| formula | space group | system | functional | remark | electron effective mass m* [m0] |
|---|---|---|---|---|---|
| monoclinic Zn$_4$S$_2$SeTe | Pm | -0.8% biaxial strain in the (001) plane | hybrid DFT (HSE06) | - | 0.18 |
| monoclinic GeClBr | C2/m | at 6 GPa | DFT (LDA) | - | 0.39 |
| rhombohedral MgLa$_2$ZrO$_6$ | R$\bar{3}$ | +1% biaxial strain in the (0001) plane | GAM | doubtful | 8.66 |
| rhombohedral GeTeF$_6$ | R$\bar{3}$ | at 5 GPa | DFT (r2SCAN) | - | 0.83 |
| monoclinic C$_4$H$_3$As$_3$ | Pc | - | r²SCAN+D3(BJ) | - | 1.91 |
| monoclinic C$_2$H$_6$Hg | P2$_1$/c | +1.12% shear strain between [001] and [010] | rVV10 | - | 0.79 |
| monoclinic GeSi$_{13}$ | Cm | +1.6% uniaxial strain along [010], other dimensions held | GFN1-xTB (tight binding) | - | 0.34 |
| orthorhombic CH$_4$N$_2$Se | P2$_1$2$_1$2 | - | optB88-vdW | - | 1.29 |